First-principles data

| formula | space group | case | method | result |
|---|---|---|---|---|
| orthorhombic ordered Sn₀.₅Si₀.₂₅Ge₀.₂₅O₂ | Immm | -2.25% equibiaxial strain in (001) | rigid-ion Morse (force field) | strain energy Es 23.49 meV per atom; mean in-plane stress (negative in compression) -16.91 GPa |
| spinel Ni₃O₄ | - | under 8 GPa pressure | GGA-PBE | average DOS within approximately ±0.4 eV of the Fermi level 0.456 states/eV per atom; maximum atom-resolved spin moment 1.142 μ_B |